Simulation summary

CdGe2O5 (P-1), temperature: 1600
functional: PET-MAD, by heating in classical dynamics
temperature of its mean structure's first change of symmetry in dynamics under a universal potential: 350 K

Pt3Si (C2/m), temperature: 1600
functional: PET-MAD, by heating in classical dynamics
temperature of its mean structure's first change of symmetry in dynamics under a universal potential: 550 K

Pt6AlGe (I-42m), temperature: 1600
functional: PET-MAD, by heating in classical dynamics
temperature of its mean structure's first change of symmetry in dynamics under a universal potential: 1450 K